Computed values

When a Mg substitutional on Sc (Mg_Sc) in C14 Laves phase ScTc₂ (1 in 12) is calculated with HSE03, the electronic density of states near the Fermi level (within about 0.4 eV) is 0.655 states/eV per atom.